Simulation summary

[r2SCAN+rVV10] wurtzite AlN with 8.33% B and 8.33% Y on the cation sublattice, zero external stress, single Al40B4Y4N48 SQS cell, concerted ferroelectric switching via layered hexagonal geometry: volume per cation site (at the transition state) = 20.25 Å³, c/a ratio (at the transition state) = 1.304, calculated band gap (at the transition state) = 3.08 eV
[TASK] near-interface V_N–F defect in the Al2SiO5/GaN(0001) stack, Ga-face GaN(0001)/Al2SiO5, interface no. 1, 1.5 Å on the GaN side (remark: one site in one model; a metastable level in HSE06; its depth differs with its charge; the same calculation in HSE06 missed its lab check): transition level above valence band of GaN (+1/0) = 1.31 eV
[HSE06] α-quartz SiO2 (P3221), Hf on Si's site next to N on O's site, in its lowest form at each charge (remark: the supercell may bias an open shell's anisotropy; not checked against measurements): lowest principal value of the elastic dipole (positive if it expands the crystal) (charge +1, Fermi level at the valence band top) = -7.9 eV, middle principal value of the elastic dipole (positive if it expands the crystal) (charge +1, Fermi level at the valence band top) = 1.6 eV, highest principal value of the elastic dipole (positive if it expands the crystal) (charge +1, Fermi level at the valence band top) = 12.5 eV
[HSE06 on r2SCAN geometries] non-crystalline In–Ga–Zn oxide with [In]:[Ga]:[Zn] = 2:1:2, 28 Zn atoms, pristine structure from quench run 7 (remark: such values missed their lab check; a learned potential made the glass): mean size of the quadrupole coupling C_Q of ⁶⁷Zn (over all) = 19.2 MHz, mean size of the quadrupole coupling C_Q of ⁶⁷Zn (over the 23 bonded to 4 O) = 20.2 MHz, mean size of the quadrupole coupling C_Q of ⁶⁷Zn (over the 5 bonded to 5 O) = 14.6 MHz
[LDA] perovskite BaZrO3 with 4 Sn for Zr in 8 formula units, one quasi-random cell, stress-free, space group P2/m, pseudocubic axes a ≤ b ≤ c (remark: not checked against measurements; its symmetry isn't settled): lattice constant a = 4.114 Å, lattice constant b = 4.114 Å, lattice constant c = 4.121 Å, volume per formula unit = 69.76 Å³, mean bond angle at the anions that join octahedra = 176.0 degrees
[rev-vdW-DF2] OH adsorbed on Pt(111), with a quarter layer of O in fcc hollows (2×2), coverage 0.94 per nm², intact (remark: not checked against measurements): adsorption energy (negative if bound) = -2.35 eV
[optB88-vdW on rev-vdW-DF2 geometries] bare TiC(100), ordered monolayer of the phosphonic acid C12H27O3P (R-PO(OH)2 → RPO3H* + ½ H2, R = dodecyl), 3.57 molecules per nm², 1 per cell (remark: not checked against measurements; noisy by about 0.05 eV): work function of the uncoated surface = 4.71 eV
[HSE06+D3(BJ)//r2SCAN+rVV10] cluster of 4 Bi atoms on pristine, unpassivated wurtzite ZnO(10-10), most stable cluster geometry obtained, surface reaction not included (remark: the same calculation in r2SCAN+rVV10 missed its lab check): binding energy per atom against isolated adatoms (positive if bound) = 1.00 eV, binding energy per atom against free atoms (positive if bound) = 2.68 eV, energy to split into adsorbed clusters of 2 and 2 atoms = 1.23 eV
[r2SCAN] iridium (Ir) (Fm-3m, no. 225), brittle cleavage along a (111) sheet of Ca solutes occupying Ir lattice sites, Ca at the cleaved surface after relaxation, Ca areal density 3.91 nm⁻², i.e. 1 per 4 in-plane primitive cells, uncharged cell, interlayer spacing 2.22 Å at the cut: work function (of the face with Ca) = 2.96 eV
[ωB97M-V/SMD//B3LYP-D4] the aqueous cleavage of the Si-N bond of Si(NHSiH3)(NH2)2-NHSiH3 (a cluster model of silicon nitride) by HF with H3PO4, 3 further explicit waters, etchant at 1 mol/L, its parts already together, associative path (remark: this method missed its lab check): Gibbs energy of the reactant complex relative to the separated reactants (25 °C) = -2.8 kJ/mol, Gibbs energy of the first transition state relative to the separated reactants (Si-F forms, 25 °C) = 7.0 kJ/mol, Gibbs energy of the first intermediate relative to the separated reactants (adduct, 25 °C) = -74.8 kJ/mol, Gibbs energy of the second transition state relative to the separated reactants (Si-O forms, 25 °C) = -44.3 kJ/mol, Gibbs energy of the second intermediate relative to the separated reactants (adduct, 25 °C) = -56.5 kJ/mol, Gibbs energy of the third transition state relative to the separated reactants (2 H transfers, 25 °C) = -45.3 kJ/mol
[rev-vdW-DF2] SiH3N(CH3)2(ad) → SiH2N(CH3)2(ad) + H(ad) on Ni/Si-terminated NiSi(111) precovered with N(CH3)2 at 3.5 × 10¹⁴ cm⁻², slab area 1.16 × 10⁻¹⁴ cm² per cell (remark: the barrier may be far too high, as the path may not begin at the reactant's lowest pose; getting through the layer probably has a higher barrier): Si-H distance in the transition state (breaking bond) = 2.10 Å, magnitude of the transition state's imaginary frequency (rigid slab) = 445 cm-1, net Bader charge on the adsorbate in the transition state = -0.02 e, zero-point correction to the forward barrier = -0.03 eV
[HSE06 ΔSCF on r2SCAN geometries] zinc-blende gallium(III) phosphide, N-vacancy pair (N_P–V_P), charge -1, atom: Ga with 1 N at 2.08 Å, 2 P at 2.44 to 2.60 Å and 1 Ga at 2.84 Å, 2.1 Å from the defect (remark: such values missed their lab check, which had only other elements; one k-point can split like atoms by about 0.3 eV): core-level Ga 2p binding-energy shift (relative to the perfect crystal) = -0.42 eV
[r2SCAN] non-crystalline In–Ga–Zn oxide with [In]:[Ga]:[Zn] = 10:1:1, O atom (bonded to 3 In; 3.56 Å from the defect) at an O vacancy (charge 0; the missing O was bonded to 2 In and 1 Ga; nearest metals Ga at 1.5 Å, In at 1.6 Å, In at 2.3 Å, In at 3.2 Å and In at 3.5 Å) (remark: not checked against measurements; a learned potential made the glass; with the core hole its sign may differ): initial-state O 1s binding-energy shift (relative to its element's mean in the defect-free film) = 0.05 eV, initial-state O 1s binding-energy shift (relative to the same atom without the defect) = 0.17 eV
[HSE06] MgZnSe2 (P-4m2, no. 115), substitutional B on the Mg site (B_Mg), ordered structure, atoms exchanged with the bulk elements (remark: not checked against measurements): formation energy with Fermi level in mid gap = 3.44 eV, most stable charge with Fermi level in mid gap = 1 e, formation energy with Fermi level at valence band top (charge +1) = 1.97 eV
[B3LYP-D4/C-PCM] second transition state in the aqueous cleavage of the Si-Si bond of SiF2-Si on an edge of a ten-atom cage cut from silicon and capped with H, as on a (100) face (a cluster model of silicon) by OH⁻ with N(CH3)4⁺, 3 further explicit waters, etchant at 1 mol/L, its parts already together, associative path; at this point: Si-Si breaks: Si-Si distance (bond to the leaving group) = 3.485 Å, magnitude of the imaginary frequency = 39 cm-1
[r2SCAN molecular dynamics] boron nitride (BN) (F-43m, no. 216), N primary knock-on atom (PKA), PKA coordinated by 4 B, 184-atom supercell, 0 K, recoil about 3° off [100] and 52° from the direction to a bonded neighbor, impact parameter 0.2 Å with the N atom 3.6 Å ahead, single trajectory, PKA energy 29.7 eV: distance of the struck atom from its site (at 2.78 fs) = 0.55 Å, distance of the struck atom from its site (at 3.92 fs) = 0.75 Å, distance of the struck atom from its site (at 5.13 fs) = 0.94 Å, distance of the struck atom from its site (at 7.83 fs) = 1.32 Å, distance of the struck atom from its site (at 12.1 fs) = 1.79 Å, distance of the struck atom from its site (at 17.83 fs) = 2.19 Å
[CCSD(T)//ωB97X-D3(BJ)] the gas-phase insertion GeCl4 + SiHCl → GeCl3SiHCl2 (remark: the same calculation in ωB97M-V missed its lab check on activation energies; its basis overbinds saddles with such heavy atoms, so the barrier is probably too low): activation enthalpy at 298 K (from separated reactants, singlet path) = 11.1 kJ/mol
[r2SCAN] amorphous gallium zinc oxide with an atomic Ga:Zn ratio of 1:1, O atom (bonded to 1 Ga and 2 Zn at 1.82 to 1.94 Å), pristine structure from quench run 3 (remark: such values missed their lab check; a learned potential made the glass): quadrupole coupling C_Q of ¹⁷O = 4.47 MHz, field-gradient asymmetry η = 0.82
[PBE0-D3(BJ)//ωB97X-D3(BJ)] gas-phase dissociative electron attachment e⁻ + CoCp(chd) → CoCp⁻ + chd, chd: 1,3-cyclohexadiene (remark: not checked against measurements; a structure keeps a stray imaginary mode): thermochemical threshold energy at 0 K = 1.58 eV
[r2SCAN+rVV10] otherwise clean 2×1-reconstructed Ge(001) under an in-plane strain of −1.5%, reaction BH2* → BH* + H* (decomposition of an adsorbed fragment; the group's H moves to a surface Ge atom that is three or more bonds from its site, and its B atom bonds to a surface Ge atom that is two bonds from its site) at the two atoms of one dimer (Ge-BH2 and Ge-H), slab model with a 2.48 nm² lateral cell (remark: not checked against measurements; the surface rearranged as it relaxed): reaction energy (to the product, at the best site found) = -0.05 eV
[r2SCAN+rVV10] hydroxylated α-Al2O3(0001), with 15.3 bridging OH per nm², band of the bend of OH bonded to two Al (the highest in wavenumber of 4 such; one mode per cell) at the reacting site after the step O-SiMe3* + ZnEt2 → O-ZnEt* + SiMe3Et (earlier: SiMe3(NMe2) binds at O-H and loses NMe2 as HNMe2), 1.4 nm² cell (remark: not checked against measurements; the product may have lower forms): infrared intensity (per cell, field normal to the surface) = 14 km/mol
[r2SCAN on HSE06 geometries] zinc-blende GaAs (F-43m), Ga on As's site next to Zn on Ga's site, charge 0, spin 1/2, about Cs symmetry, nucleus: Zn with 3 As at 2.39 to 2.40 Å, part of the defect, 3.13 Å from the atom with the most spin (remark: probably depends on the cell's size; the isotropic part lacks core polarization): isotropic ⁶⁷Zn hyperfine coupling a = -2.24 MHz, axial ⁶⁷Zn hyperfine coupling b (A∥ = a + 2b) = -0.36 MHz
[r2SCAN+rVV10] fluorinated anatase TiO2(001), with 4.7 terminal F per nm², after replacing 2.3 O per nm² by 2 F each, 1.28 nm² cell (remark: a rebuilt layer, which a real surface needn't reach; from a provisional projection): mean ICOHP of the intact back bonds to O before the modification (surface Ti bonded to 1 F of the added atoms) = -4.28 eV, mean ICOHP of the intact back bonds to O after the modification (surface Ti bonded to 1 F of the added atoms) = -4.28 eV
[HSE06] polar orthorhombic (Pca21) HfO2 with La on 6.25% of the cation sites and W on 3.12% of the cation sites, stress-free, one quasi-random Hf29La2WO64 cell, single domain, axis 1 the long one and 3 along the polarization as counted from fluorite (remark: not checked against measurements): elastic constant C11 = 291 GPa, elastic constant C22 = 386 GPa, elastic constant C33 = 382 GPa, elastic constant C23 = 124 GPa, elastic constant C13 = 84 GPa, elastic constant C12 = 112 GPa
[r2SCAN+rVV10] polar orthorhombic HfO2 (space group 29) with cation-site Sc at 6.25% and compensating O vacancies on 1.56% of the O sublattice, (111) epitaxial film, biaxial strain of -1%, alloy modelled by one Hf30Sc2O63 SQS, spatially uniform switching where the spacer layers turn polar and the polar layers turn into spacers: volume per cation site (at the transition state) = 32.82 Å³, calculated band gap (at the transition state) = 4.48 eV
[HSE06 on r2SCAN geometries] heavily Bi-doped diamond (Fd-3m, doping concentration 1.4 × 10²¹ cm⁻³, 0.781% of C lattice sites), non-SOC calculation, ordered array of neutral impurities, host at its undoped r2SCAN lattice constants (remark: not checked against measurements; its carriers are neither clearly free nor bound): shift on doping of the lowest level into which the valence band edge splits = -0.790 eV, spectral weight of the lowest level into which the valence band edge splits = 18 %, shift on doping of the second-lowest level into which the valence band edge splits = 0.190 eV, spectral weight of the second-lowest level into which the valence band edge splits = 78 %
[r2SCAN] ruthenium metal (Ru) (P6_3/mmc, no. 194), brittle cleavage along a (0001) sheet of Al solutes occupying Ru lattice sites, 1 Al per primitive in-plane unit cell (planar density 15.79 × 10¹⁴ cm⁻²), electrically neutral cell, fracture plane between layers originally 2.13 Å apart: rigid separation energy (at a rigid opening of 2.2 Å) = 4.825 J/m², rigid separation energy (rigidly separated, far apart) = 5.157 J/m²
[PBEsol] perovskite superlattice with BaTiO3 and CaTiO3 layered parallel to the (111) plane, alternating 1 and 1 cation layers, stress-free, SG R3 (No. 146), pseudocubic a ≤ b ≤ c (remark: not checked against measurements; the cell is polar, so this may be a frozen ferroelectric's response): ionic polarization from formal charges = 32.6 μC/cm²
[LDA] antipolar orthorhombic (Pbca) ZrO2 with Sr on 6.25% of the cation sites and W on 6.25% of the cation sites, stress-free, one quasi-random Zr28Sr2W2O64 cell (remark: not checked against measurements): energy relative to the polar Pca21 phase = -13.1 meV per formula unit
[r2SCAN] moly disilicide (MoSi2) (I4/mmm, no. 139), brittle cleavage along a (001) sheet of S solutes occupying Si lattice sites, C11b-type structure, S coverage 2.44 nm⁻² (1 per 4 in-plane primitive cells), neutral supercell, cut across a 1.33 Å interplanar gap, both faces Si-terminated: rigid separation energy (at a rigid opening of 2.2 Å) = 3.761 J/m², rigid separation energy (rigidly separated, far apart) = 4.070 J/m²
[ωB97X-D3(BJ)] the transition state of the gas-phase protolysis Si(CH3)3(OH) + H2O → Si(CH3)2(OH)2 + CH4, singlet path: H-C distance (forming bond) = 1.37 Å, H-C Mayer bond order (forming bond) = 0.43
[r2SCAN+rVV10] Si(111) whose top-layer Si atoms each carry one H, etch step (*Si)2Si(OH)2 + OH(g) → (*Si)Si(OH)3 + *Si• (OH• breaking the Si-Si back bond; once the site has reacted with 1 H2O), periodic surface cell, 1.15 nm² in area (remark: not checked against measurements; the path was followed in a higher electronic state): reaction energy (from the separated reactants to the product) = -2.88 eV